1. Al<sub>7</sub>PAs<sub>5</sub>Sb [R3m, no. 160]: DFT (PBEsol) polycrystalline transverse sound velocity 3.240 km/s, θ<sub>D</sub>^el 375.8 K
2. Ga<sub>2</sub>SeTe<sub>2</sub> [Imm2, no. 44]: DFT (LDA) polycrystalline transverse sound velocity 1.889 km/s, θ<sub>D</sub>^el 204.9 K
3. InGaBAs3 [Cm]: DFT (PBEsol) polycrystalline transverse sound velocity 2.885 km/s, θ<sub>D</sub>^el 347.0 K
4. Mo<sub>2</sub>PtNi [Pmmm, no. 47]: DFT (r2SCAN) polycrystalline transverse sound velocity 2.839 km/s, θ<sub>D</sub>^el 391.7 K
5. Ba<sub>3</sub>SrHf<sub>2</sub>Se<sub>4</sub>S<sub>4</sub> [P1, no. 1]: MACE-MPA-0 (machine-learned potential) polycrystalline transverse sound velocity 1.549 km/s, θ<sub>D</sub>^el 161.4 K
6. orthorhombic Cd2Hg2SSeTe2 [Cmm2, orthorhombic]: Stillinger-Weber (force field) polycrystalline transverse sound velocity 1.730 km/s, θ<sub>D</sub>^el 185.6 K
7. GdAgGa<sub>2</sub>Al [I-4m2, no. 119]: DFT (PBEsol) polycrystalline transverse sound velocity 2.685 km/s, θ<sub>D</sub>^el 333.9 K
8. RuNiGaAl [Pmmm, no. 47]: hybrid DFT (HSE06) polycrystalline transverse sound velocity 3.678 km/s, θ<sub>D</sub>^el 523.8 K
9. SrCa<sub>3</sub>Hg<sub>2</sub>Ge<sub>2</sub> [P-4m2, no. 115]: DFT (PBEsol) polycrystalline transverse sound velocity 2.264 km/s, θ<sub>D</sub>^el 253.0 K
10. MgCdZn<sub>2</sub>Se<sub>3</sub>S [Cm, no. 8]: MACE-MPA-0+D3(BJ) (machine-learned potential) polycrystalline transverse sound velocity 2.061 km/s, θ<sub>D</sub>^el 238.8 K
11. MoW<sub>2</sub>H<sub>3</sub> [Cmcm, no. 63]: MACE-MPA-0 (machine-learned potential) polycrystalline transverse sound velocity 2.868 km/s, θ<sub>D</sub>^el 463.1 K
12. La<sub>3</sub>ZnCdSn<sub>2</sub> [Imm2, no. 44]: DFT (PBEsol) polycrystalline transverse sound velocity 1.934 km/s, θ<sub>D</sub>^el 210.5 K
13. FeCo2NiN [P4/mmm]: DFT (PBEsol) polycrystalline transverse sound velocity 3.683 km/s, θ<sub>D</sub>^el 569.0 K
14. GaAl<sub>2</sub>Sb<sub>3</sub> [Imm2, no. 44]: DFT (PBEsol) polycrystalline transverse sound velocity 2.519 km/s, θ<sub>D</sub>^el 271.2 K
15. GaAlS2Se [Cm]: DFT (LDA) polycrystalline transverse sound velocity 2.588 km/s, θ<sub>D</sub>^el 306.8 K
16. Ti<sub>6</sub>HfAl [P-6m2, no. 187]: PET-MAD-S 1.6 (machine-learned potential) polycrystalline transverse sound velocity 2.796 km/s, θ<sub>D</sub>^el 356.3 K